monoclinic S2Se4TiZr2 (C2/m, No. 12) / TM / calculated electronic band gap: 0.26 eV
Ag2CuTaTe4 (P-42m) / r2SCANh / mean atomic volume: 31.1 Å^3/atom
PdNiAuIn (Pmmm), -2% biaxial strain in the (001) plane / HSE03 / calculated electronic band gap: 0.00 eV
tetragonal CuOTeY (P4/nmm, No. 129) / vdW-DF2 / mean atomic volume: 20.6 Å^3/atom
rhombohedral B2BiKO6 (R-3, No. 148) / PBEsol / calculated E_g^dir: 2.213 eV
BiSbO3 (Pna21) / PBEsol / polycrystalline P-wave velocity: 2.795 km s⁻¹ / speed of sound (shear waves, polycrystal): 1.755 km s⁻¹ / Θ_D (elastic): 223.2 K
HfTi2V6Mn3 (Immm), -3.6% biaxial strain in the (001) plane / PBEsol (remark: without LO-TO splitting) / maximum zone-center phonon frequency (no LO-TO splitting): 328 cm^-1
tetragonal AgIrTi4 (P4/mmm, No. 123), pressure: 4 GPa / r²SCAN / change in cell volume: -2.558 %
cubic Ca6O8Pt (Fm-3m, No. 225) / PBEsol / hole effective mass (harmonic mean over directions): 1.988 mₑ / Voigt–Reuss–Hill shear modulus: 65.19 GPa / VRH Young's modulus: 163.7 GPa / second-order elastic constant C11: 221.0 GPa / second-order elastic constant C12: 56.76 GPa
MgHg3SSe2Te (Cm), +2.4% biaxial strain in the (100) plane / r²SCAN / wavenumber of the lowest-lying optical phonon at the Brillouin zone centre (negative if imaginary): 20.89 cm^-1
tetragonal Hf4RhZr (P4/mmm, No. 123) / PBEsol / mean atomic volume: 20.1 Å^3/atom
Rb2HgZnF6 (Fm-3m) / BEEF-vdW / formation enthalpy: -2.38 eV atom⁻¹
trigonal BaCdCl2H2O2 (P3m1, No. 156) / HSE06 / calculated electronic band gap: 4.36 eV
trigonal BiFTe (P3m1, No. 156), +0.8% [11-20] uniaxial strain / rVV10 / wavenumber of the lowest-lying optical phonon at the Brillouin zone centre (negative if imaginary): 75.08 cm^-1
monoclinic Al2AsPSi2 (Cm, No. 8) / AM05 / formation enthalpy: -0.25 eV atom⁻¹
Ba2WMoO8 (I-4) / PET-OMat-S (machine-learned potential) / K_0: 54 GPa